Computed values

diamond cubic Si (Fd-3m, no. 227), substitutional Al atom paired with the Cr interstitial, charge 0, spin 5/2, about C3v symmetry, nucleus: Si with 4 Si at 2.35 to 2.36 Å, 4.56 Å from the atom with the most spin, mean of 3 alike
functional: DD-PBE0 on HSE06 geometries
remark: the isotropic part lacks core polarization
Si-29 contact hyperfine constant: -3.51 MHz
b(²⁹Si) (A∥ = a + 2b): -0.19 MHz